Calculated properties

We ran DFT (r2SCAN) on cubic Si in Fd-3m, cubic (pulled along [100] under a steady isostatic pressure of 8 GPa, otherwise free to deform, stress and strain zeroed after pressurization) and found that its interatomic distance for the most elongated Si–Si neighbor pair under 12.5% tensile strain is 2.353 Å, its interatomic distance for the most elongated Si–Si neighbor pair under 15% tensile strain is 2.366 Å, its interatomic distance for the most elongated Si–Si neighbor pair under 17.5% tensile strain is 2.381 Å and its interatomic distance for the most elongated Si–Si neighbor pair under 20% tensile strain is 2.396 Å.

We ran DFT (r2SCAN) on cubic CoSi2 in Fm-3m, cubic (C1 (fluorite) structure, hydrostatic pressure held at 8 GPa, pulled along [100] with the remaining stresses relaxed to that hydrostatic state, stress and strain zeroed after pressurization) (remark: run without spin, though a magnetic state lies lower at the highest stress; past the first instability in r2SCAN) and found that its interatomic distance for the most elongated Si–Si neighbor pair under 15% tensile strain is 3.017 Å, its interatomic distance for the most elongated Si–Si neighbor pair under 17.5% tensile strain is 3.083 Å, its interatomic distance for the most elongated Si–Si neighbor pair under 20% tensile strain is 3.148 Å, its interatomic distance for the most elongated Si–Si neighbor pair under 22.5% tensile strain is 3.214 Å, its interatomic distance for the most elongated Si–Si neighbor pair under 25% tensile strain is 3.280 Å and its interatomic distance for the most elongated Si–Si neighbor pair under 27.5% tensile strain is 3.345 Å.